First-principles data

crystal  space group  system  method  remark  γ_surf [J/m²]  measured
orthorhombic NiGe  Pnma  (010) surface, 3.4 Å film  PET-OMat-S (machine-learned potential)  -  1.1  -
Ga₂Cu(110) slab  Fm3̄m  6.1 Å thick layer  PBEsol  -  1.1  -
ordered Hf₀.₅Ti₀.₅O₂(010) slab  P2₁/m  3.6 Å thick layer  SevenNet-l3i5 (machine-learned potential)  -  0.5  -
Li3Al2GaO6  C2/m  (010) surface, 12.8 Å film  r2SCAN+D4  -  2.4  -
anatase TiO2  I41/amd  (110) surface, 5.4 Å film  rigid-ion Morse (force field)  -  2.0  TiO2 (anatase, I41/amd): mean surface energy 0.74 J/m² (anhydrous surface)
TaRuN(100) slab  P4/nmm  7.6 Å thick layer  PBE  -  2.5  -
barium selenite (BaSeO₃)  P2₁/m  (010) slab, 8.5 Å thick layer  PBE  doubtful: it includes the strain energy of another functional's geometry  0.4  -
ScInN2  P3m1  (11-20) surface, 7.1 Å film  PET-OMat-S+D3(BJ) (machine-learned potential)  -  1.8  -
HfPt2Se5Te  Cm  (010) surface, 5.6 Å film  PBEsol  -  0.9  -
Heusler VCo₂Sn(110) slab  -  4.3 Å thick layer  PBEsol  doubtful: it includes the strain energy of another functional's geometry  1.9  -
Ti₂NbN₃(001) slab  I4/mmm  12.8 Å thick layer  PBE  doubtful: it includes the strain energy of another functional's geometry  1.2  -
TiMoN(110) slab  I4₁md  4.4 Å thick layer  r2SCAN  doubtful: it includes the strain energy of another functional's geometry  2.9  -